DFT results

cubic Nb$_{4}$Ge$_{3}$C in P-43m; PET-MAD-S 1.6 (machine-learned potential); energy of formation 0.5 eV per atom
tetragonal AgAuO in P4/mmm, at 2.5 GPa; r²SCAN (remark: without LO-TO splitting); top optical phonon 474 cm⁻¹